Computed values

At the HSE level, B on the N site in zinc-blende boron nitride (charge +3, spin 1/2, about C1 symmetry, nucleus: B with 3 N at 1.52 to 1.57 Å and 1 B at 1.74 Å, 1.74 Å from the atom with the most spin) (remark: this charge is never the stable one) shows a CQ(¹¹B) of 0.94 MHz, an EFG asymmetry parameter η of 0.34, an atomic spin population (Voronoi partitioning) of 0.184 electrons, a site-projected net spin of s character (PAW sphere) of 0.014 electrons and a spin-up minus spin-down p occupation in the atom's PAW sphere of 0.127 electrons.
According to HSE, B on Si's site next to interstitial H in HfSiO4 (I41/amd) (charge -1, spin 1/2, about C1 symmetry, nucleus: B with 3 O at 1.44 to 1.48 Å, part of the defect and with the most spin) (remark: this charge is never the stable one) has a CQ(¹¹B) of -0.54 MHz, an EFG asymmetry parameter η of 0.23, an atomic spin population (Voronoi partitioning) of 0.435 electrons, a site-projected net spin of s character (PAW sphere) of 0.050 electrons and a spin-up minus spin-down p occupation in the atom's PAW sphere of 0.194 electrons.